DFT-r2SCAN predicts that the (001) surface of BaAuGe2 (Cmcm) (4.5 Å film) has a mean nearest-neighbor separation of 2.711 Å, a z_max − z_min of the slab's atomic positions of 2.742 Å and a smallest interatomic separation of 2.349 Å.
DD-RSH-CAM gives a neutral P vacancy (site 4 of 6) in In4GaAlP6 (P3m1) (48-atom cell) (remark: doubtful) a total spin magnetic moment of the cell of 0.000 μ_B and a maximum spin magnetic moment on a single atom of 0.000 μ_B.